{"formula": "Hf3VN4", "sg": "Imm2", "xc": "DFT-r2SCAN", "mean atomic volume [Å³ per atom]": 10.9}
{"formula": "TaNbS5", "sg": "Pmn21", "xc": "RPBE", "calculated bandgap energy [eV]": 0.99}
{"formula": "half-Heusler ScNiSb", "xc": "AM05", "mean atomic volume [Å³ per atom]": 18.2}
{"formula": "LiNbO3-type magnesium metasilicate", "xc": "PBE0@PBE", "calculated E_g (direct) [eV]": 7.809, "experiment": "MgSiO3 (enstatite, Pbca): band gap 8.8 eV (300 K, normal-incidence specular reflectance)"}
{"formula": "Cs2Pb2Cl3Br3", "sg": "Pmmm", "case": "+2.4% uniaxial strain parallel to [010]", "xc": "DFT (LDA)", "effective mass of electrons [m_0]": 0.20}
{"formula": "tetragonal tungsten(VI) oxide", "sg": "P4/nmm", "case": "+2% uniaxial strain parallel to [110]", "xc": "GW (G0W0 from PBE)", "calculated E_g (direct) [eV]": 1.062, "experiment": "unstrained WO3 (P21/c): smallest direct gap 3.5 eV (direct optical gap, photoelectrochemical)"}
{"formula": "Lu2ScCd9", "sg": "P-3m1", "xc": "PET-MAD-S 1.6 (machine-learned potential)", "elastic stiffness constant C44 [GPa]": 19.72, "Hill-averaged Poisson ratio": 0.333, "v_L (polycrystal) [km s⁻¹]": 3.249, "transverse elastic wave velocity in the polycrystal [km s⁻¹]": 1.628, "Debye temperature from elastic constants [K]": 193.3}
{"formula": "Sr2TiTaO6", "sg": "P4/mmm", "case": "-3% uniaxial strain parallel to [100]", "xc": "DFT-PBE", "c-axis lattice parameter [Å]": 8.091, "calculated density [g/cc]": 6.535, "average nearest-neighbor distance [Å]": 2.123, "minimum first-shell coordination distance d_min of Sr [Å]": 2.691, "longest Sr–X distance (X = first-shell neighbor) [Å]": 2.975, "mean strain normal to the load axis [%]": 0.663}
{"formula": "SnO (tin monoxide)", "case": "sheet", "xc": "DFT-PBE", "conduction band minimum below the vacuum level [eV]": 2.26}
{"formula": "Au4InSn", "sg": "R3", "xc": "DFT-PBEsol", "mean atomic volume [Å³ per atom]": 19.4}
{"formula": "LuScTa2O8", "sg": "P2", "xc": "DFT-PBEsol", "effective mass of electrons [m_0]": 1.60}
{"formula": "In3Al2N5", "sg": "R3m", "xc": "HSE03", "calculated bandgap energy [eV]": 1.21, "experiment": "Al0.40In0.60N (alloy, P63mc): optical gap 2.3 eV (film, 298 K, apparent gap, high residual carrier concentration, optical transmittance)"}
{"formula": "ZrS2 (zirconium disulfide)", "sg": "Pca21", "xc": "DFT-PBE", "remark": "doubtful: it includes the strain energy of another functional's geometry", "formation energy per atom [eV atom⁻¹]": -1.53, "experiment": "ZrS2 (hexagonal, P-3m1): formation enthalpy -577.4 kJ/mol (298 K)"}
{"formula": "In4Al4P4Sb3As", "sg": "R3m", "case": "biaxial ε_∥ = -0.5%, (0001) plane", "xc": "HSE06@PBE", "calculated E_g (direct) [eV]": 0.813}
{"formula": "BiAlS3", "sg": "R3c", "xc": "DFT-PBE", "calculated E_g (direct) [eV]": 1.790}
{"formula": "WMoN2", "sg": "P3m1", "xc": "SevenNet-0 (machine-learned potential)", "formation energy per atom [eV atom⁻¹]": -0.23}